Calculated properties

[r²SCAN+rVV10] Cd3InO6Sc in R3m, lead incorporated on the indium sublattice (PbIn), 1/4 substitution (remark: doubtful: the moment doesn't fit the electron count, so bands are partly filled on this k-mesh): net μ_spin per cell = 0.556 Bohr magnetons, largest on-site spin moment = 0.086 Bohr magnetons
[WC] Ca2HN in Fd-3m (remark: doubtful: it includes the strain energy of another functional's geometry): formation energy = -0.86 eV/atom
[MACE-MPA-0 (machine-learned potential)] Ni4GeSi in Pmn21, (100) surface, 3.7 Å film: specific surface energy = 1.73 J m⁻²
[LDA (VWN)] CoPt2Al4 in R-3m, (0001) surface, 20.3 Å film (remark: doubtful: it includes the strain energy of another functional's geometry): specific surface energy = 1.55 J m⁻²